Calculated properties

MoPt<sub>6</sub>Ag (P4/mmm) by r2SCAN -> density of states at the Fermi energy including spin-orbit interaction 0.75 per eV per atom
Sr<sub>3</sub>PtIn<sub>3</sub> (C2/m) by r2SCAN -> density of states at the Fermi energy including spin-orbit interaction 0.58 per eV per atom